DFT results

Crystal & Case & Method & Remark & Φ$_{Bn}$(P↑) − Φ$_{Bn}$(P↓), averaged over both interfaces [eV] & [E(P↑) − E(P↓)]/A [J m⁻²] \\
\hline
ferroelectric o-phase (Pca21) Hf$_{0.5}$Zr$_{0.5}$O$_{2}$ (001) layer between two grounded W (110) contacts & 8 cation planes thick, ordered alloy, bcc W strained to fit the film, abrupt single-domain model, polarization counted from cubic fluorite, with W in place of all the outermost cations and 1 O added for each outermost cation at its top interface & LDA on r2SCAN+rVV10 geometries & not checked against measurements & -0.61 & -0.39 \\